Computed values

[r2SCAN meta-GGA] BaIr2In9 (P6/mmm, hexagonal) (remark: metallic, and in good metals electrons carry most of the heat): electronic thermal conductivity LσT at 300 K (Wiedemann–Franz) = 22 W m-1 K-1, B/G = 2.00, longitudinal sound velocity = 3.64 km/s, transverse elastic wave velocity v_t = 1.99 km/s, mean sound speed = 2.22 km/s, characteristic Debye temperature Θ = 226 K, lower limit of lattice thermal conductivity = 0.50 W m-1 K-1